At the DFT-PBEsol level, Li2BrClF8 in No. 81 shows an incompressibility of 9 GPa.
According to DFT-HSE06, GeSi3C3Sn in No. 160 has an incompressibility of 137 GPa.
At the DFT-HSE06 level, MgY3O in No. 221 shows an incompressibility of 73 GPa.
At the DFT-PBEsol level, TiMoSiC3 in P3m1 shows an incompressibility of 201 GPa.
According to PET-OMAD-S (machine-learned potential), CdSiAs2 in P-4m2 has an incompressibility of 65 GPa.
According to DFT-PBEsol, Ti2AgNiAl2 in No. 187 has an incompressibility of 134 GPa.
At the PET-OMAD-S+D3(BJ) (machine-learned potential) level, Zn5Se4Te in Imm2 shows an incompressibility of 64 GPa.
According to PET-MAD-S 1.6 (machine-learned potential), beta-tin nitride has an incompressibility of 117 GPa. Measurements on Sn3N4 (γ, spinel, Fd-3m) find a bulk modulus of 149 GPa (equation of state).
At the PET-OMat-S (machine-learned potential) level, Mg2Rh3In in Cmmm shows an incompressibility of 126 GPa.
According to DFT-PBEsol, MgPb3Sn2Te6 in C2/m has an incompressibility of 46 GPa.
At the DFT-HSE06 level, ScPt2Pb in Fm-3m shows an incompressibility of 133 GPa.
At the PET-OMat-S (machine-learned potential) level, W2Ru3Pt3 in P-6m2 shows an incompressibility of 291 GPa.
At the DFT-HSE06 level, BaRhNiGa2 in No. 119 shows an incompressibility of 55 GPa.
At the DFT-r2SCAN level, Ge2SnTe3S in Cm shows an incompressibility of 24 GPa.
According to DFT-PBEsol, MgZn2Ga3 in No. 65 has an incompressibility of 63 GPa.
At the PET-MAD-S 1.6+D3(BJ) (machine-learned potential) level, Fr3LuF6 in No. 87 shows an incompressibility of 32 GPa.